Task: estimate the optB88-vdW//rev-vdW-DF2 result for CHCHCHCHCHCO* → CCHCHCHCHCO* + H* on Rh(111) (remark: the same calculation in rev-vdW-DF2 missed its lab check).
Answer: reaction barrier measured from the adsorbed reactant 0.40 eV